When the B_Si–Ge_Si pair in Si (charge -1, C3v symmetry, local vibrational mode: the 2nd highest of 2) is calculated with r²SCAN, the fractional contribution of the defect's boron atom to the kinetic energy of the mode is 0.82, the mode KE fraction on one Si at 2.08 Å from defect B (max. of 3 values) is 0.04, the 2nd largest fractional contribution to the mode kinetic energy among the 3 Si neighbours 2.08 Å away from the B of the defect is 0.04, the fraction of the mode's kinetic energy on a Si atom 2.08 Å from the defect's B atom (3rd largest fraction among 3 such atoms) is 0.04, the kinetic energy fraction of the mode localized on a Ge neighbor at 2.15 Å from the defect B is 0.03 and the vibration angle of the defect's B atom from a ⟨111⟩ direction is 0 degrees.